| formula | symmetry | functional | result |
|---|---|---|---|
| LiPaSnS4 (lithium protactinium tin sulfide) | Imma, No. 74 | r2SCAN+rVV10 | calculated direct band gap with SOC 0.54 eV |
| BaLaAuSeS2 | Cmcm, No. 63 | r2SCAN+rVV10 | density of states effective mass for electrons 1.6 mₑ; effective DOS Nc (T = 300 K) 4.9e+19 cm⁻³; ΔE to next CB 0.03 eV; hole eff. mass 0.99 mₑ; effective hole mass for density of states calculations 1.2 mₑ; valence band effective density of states Nv at 300 K 3.2e+19 cm⁻³ |
| Na3Mn2CrS6 (sodium manganese chromium sulfide) | C2/m, No. 12 | HSE06 | calculated bandgap 0.89 eV |
| HfNbNi2Si4 (hafnium niobium nickel silicide) | P4mm, No. 99 | r2SCAN | cell volume per atom 14.2 Å³/atom |
| Sr2Au3As (strontium gold arsenide) | Fmmm, No. 69 | r2SCAN | electric field gradient Vzz at As -12.9 ×10²¹ V/m²; electric field gradient asymmetry η at the arsenic nucleus 0.05; absolute value of eQV_zz/h at the arsenic nucleus 96.8 MHz; highest ν_NQR(As) 48.4 MHz |
| Hf2ZrAg intermetallic | P4/mmm, No. 123 | r2SCAN | average Bader volume per Hf atom 21.1 Å^3; average Bader volume per Zr atom 18.9 Å^3; average Bader volume per Ag atom 23.1 Å^3 |
| Pu2H4Se | R-3m, No. 166 | r2SCAN | conduction-band effective mass 4.30 mₑ |
| C8H4Br2O2 | C2/c | r2SCAN+rVV10 | carbon 2p occupation number per atom 2.7; centroid of the occupied C 2p PDOS (E_VBM = 0) -5.23 eV; hydrogen 1s occupation number per atom 0.7; centroid of the occupied H 1s PDOS (E_VBM = 0) -7.17 eV; oxygen 2p occupation number per atom 4.0; centroid of the occupied O 2p PDOS (E_VBM = 0) -5.85 eV |
| SrYPd2P2 (strontium yttrium palladium phosphide) | P-3m1, No. 164 | r2SCAN | density of electronic states at εF 0.21 per eV per atom |
| La4SbAs2P | P2/m, No. 10 | r2SCAN+rVV10 | R at λ = 450 nm 36 %; R at λ = 550 nm 31 %; R at λ = 633 nm 34 %; R at λ = 650 nm 34 % |
| K3Rh2IrSe6 (potassium rhodium iridium selenide) | C2/m, No. 12 | r2SCAN | electric field gradient Vzz at Rh 2.26 ×10²¹ V/m²; electric field gradient asymmetry η at the rhodium nucleus 0.00 |
| MgAg3Zn2 intermetallic | P4/mmm, No. 123 | r2SCAN | R at λ = 450 nm 61 %; R at λ = 550 nm 55 %; R at λ = 633 nm 79 %; R at λ = 650 nm 83 % |